{"formula": "an O vacancy near the interface of nitrided SiO2 on 4H-SiC(11-20)", "case": "4.6 Å into the amorphous SiO2 from interface 1, at a site bonded to 2 Si", "xc": "HSE06 hybrid DFT", "remark": "one site in one model; shallow levels aren't counted", "charge state stable throughout the bandgap of 4H-SiC [e]": 0.00}
{"formula": "substitutional V on the Ta site in amorphous Ta₄₀W₃₅Si₂₅", "case": "average over sites", "xc": "PBEsol on r2SCAN geometries", "remark": "not checked against measurements; a learned potential made the glass; only 2 sites gave a value", "E_sub (vs. bulk V and bulk Ta) [eV]": 0.03}
{"formula": "amorphous In2O3", "case": "O atom (bonded to 4 In at 2.13 to 2.27 Å), defect-free, quenched sample 7", "xc": "LAK on r2SCAN geometries", "remark": "such values missed their lab check; a learned potential made the glass", "¹⁷O QCC (C_Q) [MHz]": 1.60}
{"formula": "wurtzite GaN", "case": "S–N complex (S_N–Nᵢ), most stable geometry for each charge state", "xc": "HSE06 hybrid DFT", "remark": "the pair may not be bound; not checked against measurements", "E_f(strained) − E_f(unstrained) for q = +1 at EF = E_VBM, hydrostatic ΔV/V0 = -1.5% [meV]": 391, "E_f(strained) − E_f(unstrained) for q = +1 at EF = E_VBM, hydrostatic ΔV/V0 = +1.5% [meV]": -379, "change in defect formation energy at -2% biaxial strain in the (001) plane for charge state +1, with the Fermi level at the VBM [meV]": 838, "change in defect formation energy at +2% biaxial strain in the (001) plane for charge state +1, with the Fermi level at the VBM [meV]": -720, "ΔE_form (-1% strain, uniaxial stress ∥ [100], q = +1, EF at VBM, most stable orientation) [meV]": 102, "ΔE_form (+1% strain, uniaxial stress ∥ [100], q = +1, EF at VBM, most stable orientation) [meV]": -186}